Calculated properties

When the band of the O-H stretch of weakly hydrogen-bonded OH bonded to Si (3 modes per cell) at the reacting site after the step O-SiMe3* + Al2Me6 → O-Al2Me5* + SiMe4 (earlier: SiMe3(NMe2) binds at O-H and loses NMe2 as HNMe2) on α-cristobalite SiO2(101) with 4.9 single silanols per nm² (1.6 nm² cell) is calculated with rev-vdW-DF2 (remark: not checked against measurements; the product may have lower forms), the IR intensity per cell with the field normal to the surface is 210 km/mol. When the band of the antisymmetric Ru-O stretch of O bonded to two Ru (one mode per cell) at the reacting site after the step RuO4 → RuO3* + O* on clean Ru(0001) (lateral cell size 1.0 nm²) is calculated with DFT-PBEsol (remark: such values missed their lab check in r2SCAN+rVV10; the product may have lower forms), the harmonic frequency is 488 cm^-1. When the etch step F2(g) → F (on a further Ge and a further Ge) + F (on the site's neighbour Ge), with the surface's Ge-Ge parted (the first reaction of F2 near the Ge-Ge back bond of (*Ge)2(*GeF)GeF) on Ge(100)-(2×1), with one F on each dimer atom (1.28 nm² cell) is calculated with r2SCAN+rVV10 (remark: its k-points omit Γ, so the gap may be too wide), the theoretical energy gap E_g of the thin slab with its surface states prior to the reaction is 1.36 eV, the theoretical thin-slab band gap including surface states at the transition state is 0.51 eV and the theoretical bandgap of the thin slab with surface states in the adsorbed-product configuration is 1.26 eV. When an In atom (bonded to 6 O at 2.10 to 2.28 Å) in a-InGaO (In:Ga = 3:1) (pristine, quenched model 5) is calculated with r2SCAN with semicore states (remark: such values missed their lab check, which had only other elements; a learned potential made the glass), the ¹¹⁵In NMR quadrupolar coupling parameter C_Q is -211 MHz. We ran DFT-HSE06 on a tin atom occupying a phosphorus lattice site in cubic GaP (charge +1, spin 1, about C3v symmetry, nucleus: Ga with 3 P at 2.32 to 2.34 Å and 1 Sn at 2.64 Å, 2.64 Å from the atom with the most spin, mean of 3 alike) (remark: the ground state is unsure) and found that its net unpaired spin inside the atomic Voronoi polyhedron is 0.150 electrons, its s-orbital spin population in the atom's PAW sphere is 0.002 electrons, its p contribution to the site's PAW-sphere spin magnetisation is 0.109 electrons and its d-orbital spin population in the atom's PAW sphere is 0.021 electrons. When non-polar orthorhombic (Pbcn) Hf0.5Zr0.5O2 with Y on 3.12% of the cation sites and F on 1.56% of the anion sites (stress-free, one quasi-random Zr16Hf15YO63F cell) is calculated with r2SCAN+rVV10 (remark: not checked against measurements), the ΔE relative to the polar Pca2_1 phase is 93.5 meV per formula unit. We ran LC-ωPBE-D3(BJ)/SMD//B3LYP-D4 on the aqueous oxidation of the Si-Si bond of Si(OH)3-Si(OH)3 (a cluster model of silicon) by peracetic acid (3 more waters included explicitly, 1 mol dm⁻³ etchant, oxidation proceeds stepwise) (remark: this method missed its lab check; the change with temperature is unreliable) and found that its log10 of the Eyring rate constant per bond (s⁻¹) at 80 °C and 1 M etchant is -3.4. We ran RPBE//r2SCAN+rVV10 on the etch step (*O)(*Si)(*SiF)SiF + F(g) → (*O)(*Si)SiF2 + *SiF• (F• breaking the Si-Si dimer bond; O inserted in one of its back bonds) on silicon (100)-(2×1) with a single fluorine on each dimer atom (lateral cell area of 1.18 nm²) (remark: not checked against measurements) and found that its reaction energy from the separated reactants to the product is -3.85 eV. We ran r2SCAN ΔSCF on r2SCAN+rVV10 geometries on a surface Ti atom (bonded to 3 N, and to O of the adsorbate; 0.7 Å above the adsorbate-free surface's top heavy atom) beside reacted H2O2 (split into O (on Ti) and H2O (with no bond to the surface)) on (111)-oriented TiN with one NH on every N site of the next growth layer (adsorbed at a surface density of 1.08 × 10¹⁴ per cm²) (remark: its lab check passed, but had no case like this; an idealized termination; its calibration, in a metal, may not carry over; other products may be lower) and found that its BE(Ti 2p3/2) relative to the Fermi edge with single-line experimental calibration is 455.38 eV. We ran DFT-r2SCAN on vacancy-assisted magnesium migration in hexagonal Ti3SiC2 (space group P63/mmc, no. 194) (on the Si sublattice, in a pair with one Si vacancy) (remark: this method missed its lab check) and found that its extrinsic diffusion activation energy (fixed vacancy concentration) is 1.23 eV. We ran RPBE//rev-vdW-DF2 on the reaction Si2H6* → SiH3SiH2* + H* on Ni-terminated δ-Ni2Si(100) (axes b < a < c) precovered with 2.9 CH2CHCH2 per nm² (simulation cell of 1.05 nm² in the surface plane) (remark: the layer rearranges into a higher form than its reference, and a lower one may exist) and found that its transition-state energy relative to the gas-phase reactant is -0.53 eV and its TS energy shift, covered minus clean surface, gas-referenced is 1.50 eV. When a short-circuited capacitor of tetragonal P4mm PbTiO3 (001) between a SrO-terminated SrRuO3(001) bottom electrode and an Au(001) top electrode (17 cation planes thick, ending in TiO2, cubic perovskite SrRuO3 and fcc Au strained to fit the film, abrupt single-domain model, polarized away from the top interface, reached by spontaneous reversal from the opposite polarity, at the interface that the polarization points toward) is calculated with r2SCAN+rVV10 (remark: not checked against measurements; the top electrode is strained by up to 5.7%; the film reconstructed here), the 2D density of Ti(film)···O(electrode) close contacts is 6.6 per nm², the length of the shortest contact between titanium in the film and oxygen in the electrode is 1.80 Å, the average Ti–O contact length (Ti in the film, O in the electrode) is 1.80 Å, the 2D density of O(film)···Sr(electrode) close contacts is 26.6 per nm², the length of the shortest contact between oxygen in the film and strontium in the electrode is 2.97 Å and the average O–Sr contact length (O in the film, Sr in the electrode) is 2.97 Å. We ran DFT-r2SCAN on an O atom (bonded to 3 Ga; 3.97 Å from the defect) at an O vacancy (charge 0; the missing O was bonded to 2 Ga and 1 Zn; nearest metals Ga at 1.4 Å, Zn at 1.7 Å, Ga at 1.8 Å, Zn at 3.3 Å and Ga at 3.5 Å) in a-GaZnO (Ga:Zn = 2:1) (remark: not checked against measurements; a learned potential made the glass; with the core hole its sign may differ) and found that its initial-state O 1s core-level binding energy shift relative to the O average in the defect-free film is 0.08 eV and its initial-state O 1s core-level shift (CLS) from the same atom's binding energy in the pristine structure is 0.00 eV. When GaInS3 monolayer, α-In2Se3 structure, sulfur-gallium-sulfur-indium-sulfur from the bottom (polar form with its fourfold metal at the bottom, uniform polarization reversal at fixed lattice) is calculated with r2SCAN+rVV10 (remark: not checked against measurements), the energy barrier to reverse the polar form is 562.05 meV per 5-atom cell and the E_b (reversed → polar) is 4.50 meV per 5-atom cell. When the N primary knock-on atom (PKA) in BN (h-BN structure, bonded to 3 B, 192-atom cell, 0 K, r2SCAN+rVV10 lattice parameters, PKA direction [0.16 -1 0.84 0.47] in four-index notation, 60° off-bond, 1.0 Å impact parameter on the N atom 4.2 Å ahead, individual trajectory, recoil energy 24.8 eV) is calculated with HSE06 on r2SCAN geometries (remark: not checked against measurements), the excess energy of the relaxed damaged cell over the undamaged cell is 11.11 eV. When the band of the bend of CH bonded to two C and Ru (mixed with the C-C stretch of CH bonded to two C and Ru; the 3rd highest in wavenumber of 4 such; 2 modes per cell) at the reacting site after the step N-H* + RuCp2 → N-Ru(C5H5)* + CpH on (0001)-oriented β-Si3N4 with 6.0 NH2 and 6.0 NH surface species per nm² (lateral cell size 1.5 nm²) is calculated with HSE06-D3(BJ) (remark: such values missed their lab check in r2SCAN+rVV10; the product may have lower forms), the ω_harm (intensity-weighted mean) is 1020 cm^-1.